{"formula": "As substituting for Si at the Σ13 (510)[001] symmetric tilt grain boundary in diamond-cubic Si", "case": "charge state 0, one solute atom per 1.51 nm²", "xc": "r²SCAN", "remark": "not checked against measurements; a carrier is delocalized, so it depends on the cell's size", "segregation energy from a substitutional site in bulk Si (negative if bound) (most stable site) [eV]": -0.26}